Task: estimate the MACE-MPA-0 (machine-learned potential) result for PdCuSn2 (P-3m1).
Answer: elastic stiffness c44 35.69 GPa, Poisson's ratio from the Hill-averaged bulk and shear moduli 0.375, longitudinal sound speed in the polycrystalline material 3.629 km s⁻¹, polycrystalline transverse sound velocity 1.621 km s⁻¹ and Θ_D (elastic) 200.4 K

Q: What does rev-vdW-DF2 give for a neutral Pt interstitial in Ca2Pt4ZnSn3 (P-4m2) (30-atom cell)?
A: The DOS within ~0.4 eV of E_F is 0.481 states/eV per atom.

Q: What does DFT-PBEsol give for PbRuTeO6 (P312)?
A: The length of lattice vector a is 5.263 angstrom, the c is 5.306 angstrom, the density is 6.937 g/cc, the mean NN distance is 2.035 angstrom and the smallest interatomic separation is 1.972 angstrom.

Task: estimate the r2SCAN0 result for GaAl5Sb6 (R3).
Answer: calculated largest energy gap near the Fermi level 2.273 eV and calculated E_LUMO − E_HOMO 2.273 eV